Formula	Case	Theory	Remark	Bader charge of Re (at rest) [e]	Bader volume of Re (at rest) [Å³]	Magnetic moment of Re (at rest) [μB]	Distance from Re to its nearest atom (at rest) [Å]
interstitially incorporated Re in amorphous Ti42Si8N50	relaxation started from the biggest holes in the network, averaged over sites	r²SCAN	a learned potential made the glass	0.49	18.2	0	2.03